Computed values

[r²SCAN] interstitial H in amorphous Ga-Sn-O with an Ga/Sn atomic ratio of 1/1, site-averaged (remark: a learned potential made the glass; not checked against measurements; in r2SCAN it would probably ionise first at some sites): lowest single-hop barrier (charge -1, H moves among the metals) = 1.12 eV
[r²SCAN] HfSiO4 in I41/amd, P on Si's site next to Y on Hf's site, charge 0, C2v symmetry, atom: the defect's P, with 4 O as neighbours: single-atom (Einstein) wavenumber (stiffest axis, with all other atoms held) = 803 cm-1, single-atom (Einstein) wavenumber (middle axis, with all other atoms held) = 737 cm-1, single-atom (Einstein) wavenumber (softest axis, with all other atoms held) = 694 cm-1
[HSE] InGaZnO₄ in P2/m, No. 10, Al(Ga)-Oᵢ, ordered-cation model, N↑ − N↓ equivalent to 1 μB at q = -1 and 0 μB at q = -2, q = -2 not in its lowest-energy configuration but a metastable one (remark: one charge is never the lowest (negative U); the pair isn't bound at some charges; one vibration describes it poorly; such barriers missed their lab check, and real ones can be far lower): classical capture barrier from the configuration-coordinate curves (electron capture at charge -1) = 0.26 eV, Marcus capture barrier (electron capture at charge -1) = 0.15 eV, Marcus capture barrier (hole capture at charge -2) = 0.10 eV
[r²SCAN with semicore states] amorphous In-Ga oxide (In:Ga = 2:1), In atom (bonded to 5 O at 2.03 to 2.30 Å), defect-free, quenched sample 3 (remark: such values missed their lab check, which had only other elements; a learned potential made the glass): quadrupole coupling C_Q of ¹¹⁵In = -379 MHz
[HSE] monoclinic Ga₂O₃, F(O)-Mg(Ga), charge +1, spin 1/2, on the O site with 3 Ga at a mean 1.91 Å and the Ga site with 6 O at a mean 2.00 Å, about C1 symmetry, nucleus: Mg with 5 O at 1.96 to 2.13 Å and 1 F at 2.11 Å, part of the defect, 2.13 Å from the atom with the most spin (remark: the isotropic part lacks core polarization): principal ²⁵Mg hyperfine value (smallest in size) = 1.61 MHz, principal ²⁵Mg hyperfine value (middle in size) = 2.49 MHz, principal ²⁵Mg hyperfine value (largest in size) = 2.50 MHz
[binary-encounter-Bethe (BEB) theory on G0W0 levels//ωB97X-D3(BJ)] gaseous WCp, name: (cyclopentadienyl)tungsten (remark: not checked against measurements; a ground state's spin is unsure; a structure keeps a stray imaginary mode): total electron-impact ionization cross section at 50 eV = 19.7 Å², total electron-impact ionization cross section at 70 eV = 20.0 Å², total electron-impact ionization cross section at 100 eV = 18.9 Å², total electron-impact ionization cross section at 200 eV = 14.5 Å², total electron-impact ionization cross section at 500 eV = 8.33 Å², total electron-impact ionization cross section at 1000 eV = 5.01 Å²
[DD-PBE0] interstitial F in amorphous Ga-Zn oxide (Ga:Zn = 1:5) (remark: a learned potential made the glass; not checked against measurements; a lower hop is often missed; one hop doesn't show how mobile it is): standard deviation over sites of the lowest single-hop barrier (charge -1, F moves to another place) = 0.31 eV
[RPBE//r²SCAN+rVV10] bixbyite-structured Y₂O₃ (111) surface without adsorbates, etch step (*Cl)2(*O)2(*OH)3YCl → the surface without it + YCl3(g) (YCl3 leaving; once the site has reacted with 3 HCl), 1.94 nm² supercell (remark: not checked against measurements; it's only for a move to another site; the saddle may be that of another motion): activation barrier = 1.17 eV, reverse barrier (from the adsorbed products) = 0.92 eV, overall barrier (largest rise from any state to a later one, desorption included) = 2.93 eV
[r²SCAN with semicore states] amorphous mixed oxide of indium, gallium and zinc in the atomic proportions 1:4:1, Zn atom (bonded to 5 O at 1.97 to 2.10 Å), defect-free, melt-quenched sample 7 (remark: such values missed their lab check; a learned potential made the glass): quadrupole coupling C_Q of ⁶⁷Zn = 11.8 MHz
[transition-state theory with Eckart tunneling on ωB97M-V//ωB97X-D3(BJ)] gas-phase ligand-exchange reaction SiH₂ClCH₃ + BH₃ → SiH₃Cl + BH₂CH₃ (remark: not checked against measurements): log10 of the rate constant in cm³ molecule⁻¹ s⁻¹ (100 °C, high-pressure limit) = -22.2, log10 of the rate constant in cm³ molecule⁻¹ s⁻¹ (200 °C, high-pressure limit) = -20.5, log10 of the rate constant in cm³ molecule⁻¹ s⁻¹ (300 °C, high-pressure limit) = -19.3, log10 of the rate constant in cm³ molecule⁻¹ s⁻¹ (400 °C, high-pressure limit) = -18.5
[HSE06-D3(BJ)//r²SCAN+rVV10] fluorinated (101̄0) facet of wurtzite-phase ZnO carrying 11.9 F per square nanometre, ligand transfer F* + Ga(CH3)3 → CH3* + GaF(CH3)2, which hands CH3 to a top Zn atom (originally bonded to 4 F and 1 O), surface unit cell of 1.34 nm² (remark: r2SCAN+rVV10 missed its lab check on barriers; a higher saddle may lie on the way; a lower path may exist; a more strongly bound state lies off this path; the barrier may be largely the molecule's release from another site; the surface is metastable, as it has a lower form): overall barrier (largest rise from any state to a later one, desorption included) = 1.34 eV
[rev-vdW-DF2//r²SCAN+rVV10] NiCl₂(101̄4) + 1 NiCl₂ unit, reaction Ni(Me2amd)2* → Ni(Me2amd)2(g) (Me2amd = N,N'-dimethylacetamidinate) at the added Ni atom (originally bonded to 4 Cl), surface unit cell of 1.44 nm² (remark: not checked against measurements; another spin state is close in energy; its electronic state is in doubt): desorption energy of the etch product = 2.45 eV
[r²SCAN+rVV10] H–Ge(111) (one Ge–H bond per surface Ge), loss peak (mostly the Ge-H stretch of GeH bonded to three Ge) in the infrared difference spectrum (after less before, reacting groups only, field normal to the surface, 20 cm-1 line width) of the step Ge-H* + Hf(NMe2)4 → Ge-Hf(NMe2)3* + HNMe2, 1.2 nm² supercell (remark: not checked against measurements; the product may have lower forms): infrared intensity lost (per cell, as that of one line of the same height) = 120 km/mol
[r²SCAN+rVV10] single Na atom adsorbed on Cu(110): distance to the nearest Cu atom (at its lowest site) = 2.94 Å, height above the clean surface's outermost atom (at its lowest site) = 1.91 Å, Bader charge (at its lowest site) = 0.82 e, magnitude of its Hirshfeld spin moment (at its lowest site) = 0.00 μB
[r²SCAN] amorphous mixed oxide of indium, gallium and zinc in the atomic proportions 2:3:1, Zn atom (with a share of the trapped electrons; neighbours O at 1.90, 1.96 and 2.08 Å; nearest metal Zn at 2.62 Å; 3.04 Å from the defect) at interstitial H (charge -1; as a hydroxyl; nearest metals Ga at 2.3 Å, In at 2.8 Å, In at 2.8 Å, In at 2.9 Å and Ga at 2.9 Å) (remark: not checked against measurements; a learned potential made the glass; metals trap two of the electrons, and in HSE06 such forms are almost never as stable as charge +1; includes a lasting rearrangement of the glass; without the cell's charged background, about 0.2 eV higher per unit of positive charge; with the core hole its sign may differ): initial-state Zn 1s binding-energy shift (relative to its element's mean in the defect-free film) = 0.92 eV, initial-state Zn 1s binding-energy shift (relative to the same atom without the defect) = 0.74 eV
[RPBE//rev-vdW-DF2] I loss from adsorbed SiH₂I₂ to give SiH₂I* and I* on the Co/Si termination of CoSi(100) in the presence of preadsorbed Si (13.7 atoms nm⁻²), 1.17 nm² surface supercell (remark: the reactant is unbound in this method, so this means little): activation barrier from the adsorbed reactant = 0.51 eV
[HSE06 on r²SCAN+rVV10 geometries] osmium-doped 2H-WSe₂ (P63/mmc) at a doping level of 6.7×10²⁰ atoms/cm³ (4.17% W-site substitution), layered bulk, q = 0 dopants in a periodic supercell, cell fixed at the host r2SCAN+rVV10 lattice, dopant site mm2, spin-orbit coupling not included (remark: not checked against measurements): shift on doping of the fourth-lowest level into which the conduction band edge splits = 0.074 eV, spectral weight of the fourth-lowest level into which the conduction band edge splits = 10 %
[GGA-PBEsol] Al₃Ta in I4/mmm, No. 139, Nᵢ-Va(Ta), Al3Ti-type structure (remark: not checked against measurements): formation energy relative to that of N's most stable site (extreme Al-rich limit, where a native defect costs no energy) = 0.00 eV, formation energy relative to that of N's most stable site (extreme Ta-rich limit, where a native defect costs no energy) = 1.03 eV, formation energy relative to that of N's most stable site (chemical potentials midway between their two extremes) = 0.00 eV
[LAK + Landauer transport] Mg at the symmetric tilt GB in hcp Ru with boundary plane (101̄3) and tilt axis [12̄10], replacing Ru, 1.5 solute atoms per nm² (remark: the same calculation in r2SCAN missed its lab check on pure metals' clean boundaries; may not be converged): specific resistance added to the clean boundary's = 0.116 fΩ m², specific resistance = 0.434 fΩ m², mean electron reflection probability = 43.5 %, Landauer conductance per area = 1.001 ×10¹⁵ S/m²
[HSE06 ΔSCF on r²SCAN+rVV10 geometries] hydroxylated α-Al2O3(0001), with 15.3 bridging OH per nm², C atom (in a molecule with no bond to the surface; bonded to 3 H and Si; one of 6 alike) of intact adsorbed SiMe3(NHSiMe3), coverage 0.73 per nm² (remark: not checked against measurements): core-level C 1s binding-energy shift (relative to C bonded to 3 H and Si in gaseous SiMe3(NHSiMe3)) = -1.13 eV
[LAK on r²SCAN geometries] amorphous In-Ga-Zn oxide (In:Ga:Zn = 3:1:1), In atom (bonded to 6 O; 3.57 Å from the defect) at interstitial H (charge -1; as H on metal; nearest metals Zn at 1.6 Å, Ga at 1.8 Å, In at 3.1 Å, In at 3.3 Å and In at 3.3 Å) (remark: such values missed their lab check, which had only other elements; a learned potential made the glass; usually not the lowest form at this charge): quadrupole coupling C_Q of ¹¹⁵In = -131 MHz
[LAK on r²SCAN geometries] In-Ga-O in the amorphous phase (In:Ga at. ratio 3:1), In atom (bonded to 5 O at 2.08 to 2.28 Å), defect-free, melt-quenched sample 5 (remark: such values missed their lab check, which had only other elements; a learned potential made the glass): quadrupole coupling C_Q of ¹¹⁵In = 139 MHz
[r²SCAN+rVV10] amorphous AlN, reaction Al-N + CH3OH → Al-OCH3 + H-N of one molecule with one Al-N bond, at one 1.9 Å bond picked for a low transition state, with the attacked Al bonded to 4 N, and the leaving N to 5 Al at angles of 85°, 96°, 104° and 133° to the bond (remark: a learned potential made the glass; other bonds change too; the attacked bond doesn't fully break): zero-point correction to the reaction energy (from the free gas and the empty glass) = 0.13 eV
[GGA-PBEsol] diffusion of the pair of substitutional B and a vacancy on Si sites along the Σ11 (113)[1-10] symmetric tilt grain boundary in fluorite NiSi2 (remark: not checked against measurements): migration barrier (along [1-10]) = 1.40 eV, migration barrier (along [33-2]) = 2.57 eV